Simulation summary

tetragonal Zr2GeSiSe2 (P-4m2, No. 115), (0 0 1)-oriented surface by r2SCAN meta-GGA → work function 4.8 eV
Ba3Si4 (Cmcm) by r2SCAN meta-GGA → calculated band gap 0.0 eV
orthorhombic CuBe2P2N5 (Cmc21, No. 36) by r2SCAN+rVV10 → density 4.18 g/cm³, energy above competing phases 105 meV/atom, cohesive energy 5.11 eV/atom
tetragonal MgHgS2 (I-42d, No. 122) by r2SCAN+rVV10 → net moment 0.0 μB per atom
triclinic Cs6As2Se7 (P-1, No. 2) by HSE06+D3 → calculated band gap 1.8 eV
trigonal Ni5Sb4O15 (P-3, No. 147) by HSE06 hybrid DFT → net moment 0.0 μB per atom
tetragonal NaGaSb2 (P42/mnm, No. 136) by r2SCAN+rVV10 → volume 31 Å³ per atom
rhombohedral Li2ZnOsO6 (R3, No. 146) by r2SCAN+rVV10 → density 6.24 g/cm³, energy above competing phases 26 meV/atom, cohesive energy 4.58 eV/atom